Calculations on the (101) surface of HfZr4C5 (I4/mmm) (ending in half a plane of Zr over C, Zr, C, Zr, C and Hf) with r²SCAN yield a vacuum work function of 3.2 eV. Calculations on the (010) facet of AgSn2Sb3 (#9) (top layer a half-occupied layer of Sn2Sb2, then AgSnSb2) with r2SCAN+rVV10 yield a vacuum work function of 4.8 eV. With r²SCAN, we obtain for the (110) facet of CaVO3 (#12) (top layer a half-occupied layer of O, then Ca) a vacuum work function of 3.4 eV. Calculations on the (02-21) facet of NdCo12B6 (#166) (top layer Nd, then 2 Co) with r²SCAN yield a vacuum work function of 3.6 eV. Calculations on the (001) facet of Gd2AlGe2 (#15) (top layer Gd, then 2 Ge) with r²SCAN yield a vacuum work function of 2.4 eV. When YbB6 (Pm-3m) is measured, the work function is 3.13 eV (thermionic emission). Calculations on the (110) facet of YbB6 (#221) (top layer a half-occupied layer of YbB2, then 2 B) with r²SCAN yield a vacuum work function of 3.9 eV. With r²SCAN, we obtain for the (311) facet of NbRuB (#51) (top layer RuB, then 2 B) a vacuum work function of 4.5 eV. With r²SCAN, we obtain for the (110) surface of PtSnTe (P213) (ending in 2 Te over Pt2SnTe) a vacuum work function of 5.2 eV. Calculations on the (10-11) facet of SrGaAl (#187) (top layer Ga, then Sr) with r²SCAN yield a vacuum work function of 3.4 eV. With r²SCAN, we obtain for the (110) surface of Ti3Ga2Al (Cmmm) (ending in Ti over Ga, Ti and Ga) a vacuum work function of 3.3 eV. Calculations on the (102) facet of WGe2 (#62) (top layer Ge, then Ge and Ge) with r²SCAN yield a vacuum work function of 4.5 eV. Calculations on the (110) facet of PdAu4In2 (#65) (top layer a half-occupied layer of Au, then AuIn) with r²SCAN yield a vacuum work function of 4.5 eV. Calculations on the (101) facet of D022 VPt3 (#139) (top layer a half-occupied layer of Pt, then V) with r²SCAN yield a vacuum work function of 4.5 eV. With r²SCAN, we obtain for the (001) surface of LaIrPtAl2 (P4/nmm) (ending in half a plane of La over Pt) a vacuum work function of 2.3 eV. Calculations on the (10-10) surface of Ba3Ga2Al3 (P63/mmc) (ending in 2 Al over Ba2Ga2Al) with r²SCAN yield a vacuum work function of 3.1 eV. Calculations on the (110) facet of Mg2RhZn (#63) (top layer a half-occupied layer of Zn, then Mg) with r²SCAN yield a vacuum work function of 3.9 eV. With r²SCAN, we obtain for the (010) surface of Sc6Te2Se (C2/m) (ending in Sc6Te2Se over Sc6Te2Se) a vacuum work function of 3.1 eV. Calculations on the (10-10) facet of AlB2-type HoB2 (top layer Ho, then B) with r²SCAN yield a vacuum work function of 2.8 eV. Calculations on the (110) facet of double perovskite LiBa2OsO6 (top layer 2 O, then LiBa2OsO2) with r²SCAN yield a vacuum work function of 4.3 eV. Calculations on the (001) facet of Fe3NiAl4 (#123) (top layer Al, then Fe, Al and Ni) with r²SCAN yield a vacuum work function of 4.5 eV. With r²SCAN, we obtain for the (010) facet of Ca4ZnGa3 (#25) (top layer Ca2ZnGa, then Ca2Ga2) a vacuum work function of 3.1 eV. Calculations on the (10-11) surface of Zr2RuAl3 (P63/mmc) (ending in half a plane of Ru over 2 Al) with r²SCAN yield a vacuum work function of 4.0 eV. Calculations on the (001) facet of Ba3Au2In4 (#12) (top layer Au, then In) with r²SCAN yield a vacuum work function of 3.3 eV. With r²SCAN, we obtain for the (110) facet of Ag2CuSbS4 (#121) (top layer CuSbS2, then Ag2S2) a vacuum work function of 5.7 eV. Calculations on the (10-11) surface of Ba2MnIr3O12 (R-3m) (ending in 1.5 O (out of 2 O) over 3 O) with r²SCAN yield a vacuum work function of 6.9 eV. With r²SCAN, we obtain for the (111) facet of Heusler CuAuZn2 (#225) (top layer a half-occupied layer of Cu, then Zn) a vacuum work function of 4.4 eV. Calculations on the (010) facet of SrPb (#63) (top layer Sr, then Pb) with r²SCAN yield a vacuum work function of 2.2 eV. Calculations on the (112) facet of Pt2CuZn (#139) (top layer Pt2CuZn, then Pt2CuZn) with r²SCAN yield a vacuum work function of 5.1 eV. Calculations on the (110) facet of alpha′-Ag3In (#221) (top layer a half-occupied layer of Ag, then AgIn) with r²SCAN yield a vacuum work function of 4.2 eV. Calculations on the (001) facet of CuHg2BSe4 (#82) (top layer Cu (out of CuHg), then 2 Se) with r²SCAN yield a vacuum work function of 5.5 eV. Calculations on the (010) facet of Sc6PS5 (#12) (top layer Sc2S2, then Sc2PS) with r²SCAN yield a vacuum work function of 2.8 eV. With r²SCAN, we obtain for the (100) facet of TbIrSi (#62) (top layer a half-occupied layer of Tb, then Ir, Si, Si, Ir, 2 Tb and Ir) a vacuum work function of 2.4 eV.